{"compound": "gaseous ScCl2(NEt2)⁺", "system": "doublet, cation of: dichloro(diethylamido)scandium", "method": "ωB97X-D3(BJ)", "Hirshfeld atomic charge of Sc [e]": 0.66, "Hirshfeld atomic charge of each Cl [e]": -0.17, "Hirshfeld charge of the diethylamido group [e]": 0.69, "Hirshfeld spin population on the Sc atom": 0.03, "Hirshfeld spin population on each Cl atom": 0.01, "sum of Hirshfeld atomic spin populations over the diethylamido ligand": 0.94}